hybrid DFT (HSE06) run on monoclinic HfO₂ (P2₁/c), Fe interstitial, charge +1, spin 3/2, about Ci symmetry, nucleus: O with 4 Hf at 2.17 to 2.27 Å, 2.61 Å from the atom with the most spin, mean of 2 alike finished: principal ¹⁷O hyperfine value (smallest in size) = -4.24 MHz, principal ¹⁷O hyperfine value (middle in size) = -4.31 MHz, principal ¹⁷O hyperfine value (largest in size) = -8.75 MHz, core-polarization part of the isotropic ¹⁷O hyperfine coupling = 0.79 MHz
hybrid DFT (HSE06) run on α-Al₂O₃, complex of a substitutional N impurity at the O site and a substitutional C impurity at the O site, charge 0, spin 1/2, about C1 symmetry, nucleus: O with 3 Al at 1.79 to 1.86 Å, 2.56 Å from the atom with the most spin finished: principal ¹⁷O hyperfine value (smallest in size) = -7.38 MHz, principal ¹⁷O hyperfine value (middle in size) = -7.64 MHz, principal ¹⁷O hyperfine value (largest in size) = -28.0 MHz, core-polarization part of the isotropic ¹⁷O hyperfine coupling = 5.15 MHz
hybrid DFT (HSE06) run on alpha-quartz SiO₂ (P3₂21), substitutional N impurity at the O site, charge +1, spin 1, about C1 symmetry, nucleus: O with 2 Si at 1.59 to 1.64 Å, 2.6 Å from the atom with the most spin (remark: HSE06, which gave the structure, may spread the hole too far) finished: principal ¹⁷O hyperfine value (smallest in size) = 0.08 MHz, principal ¹⁷O hyperfine value (middle in size) = -1.23 MHz, principal ¹⁷O hyperfine value (largest in size) = -16.8 MHz, core-polarization part of the isotropic ¹⁷O hyperfine coupling = 4.73 MHz
hybrid DFT (HSE06) run on monoclinic ZrO2 (P21/c), As on O's site, charge +2, spin 1/2, on the O site with 3 Zr at a mean 2.09 Å, about C1 symmetry, nucleus: O with 3 Zr at 2.04 to 2.15 Å, 2.67 Å from the atom with the most spin (remark: this charge is never the stable one) finished: principal ¹⁷O hyperfine value (smallest in size) = -8.96 MHz, principal ¹⁷O hyperfine value (middle in size) = -9.12 MHz, principal ¹⁷O hyperfine value (largest in size) = -28.1 MHz, core-polarization part of the isotropic ¹⁷O hyperfine coupling = 5.09 MHz
hybrid DFT (HSE06) run on bixbyite In2O3 (Ia-3), Fe on In's site, charge +2, spin 3/2, on the In site with 6 O at a mean 2.18 Å, about S6 symmetry, nucleus: O with 4 In at 2.11 to 2.25 Å, 4.02 Å from the atom with the most spin, mean of 6 alike finished: principal ¹⁷O hyperfine value (smallest in size) = 0.24 MHz, principal ¹⁷O hyperfine value (middle in size) = -0.39 MHz, principal ¹⁷O hyperfine value (largest in size) = -1.19 MHz, core-polarization part of the isotropic ¹⁷O hyperfine coupling = -0.07 MHz
hybrid DFT (HSE06) run on ordered Hf₀.₅Zr₀.₅O₂ (Pc), zirconium–oxygen divacancy, polar orthorhombic phase, Hf and Zr in alternate (001) planes, charge -1, spin 1/2, on the O site with 1 Hf and 2 Zr at a mean 2.11 Å, about C1 symmetry, nucleus: O with 2 Hf at 2.09 Å, 1 O at 2.21 Å and 1 Zr at 2.73 Å, with the most spin (remark: this charge is never the stable one) finished: principal ¹⁷O hyperfine value (smallest in size) = 64.4 MHz, principal ¹⁷O hyperfine value (middle in size) = 66.3 MHz, principal ¹⁷O hyperfine value (largest in size) = -264 MHz, core-polarization part of the isotropic ¹⁷O hyperfine coupling = 94.6 MHz
hybrid DFT (HSE06) run on InGaZnO₄ (P2/m), complex of an O self-interstitial and a substitutional Si impurity at the Ga site, Ga and Zn ordered in rows, charge 0, spin 1/2, about C1 symmetry, nucleus: O with 2 Ga at 1.82 to 2.11 Å and 2 Zn at 1.98 to 2.00 Å, 2.53 Å from the atom with the most spin (remark: this charge is never the stable one) finished: principal ¹⁷O hyperfine value (smallest in size) = -9.12 MHz, principal ¹⁷O hyperfine value (middle in size) = -9.32 MHz, principal ¹⁷O hyperfine value (largest in size) = -19.2 MHz, core-polarization part of the isotropic ¹⁷O hyperfine coupling = 2.42 MHz